DFT results

compound & symmetry & method & volume [Å³/atom] \\
\hline
orthorhombic WRuIrRh & Pmmm & SevenNet-0 (machine-learned potential) & 14.6 \\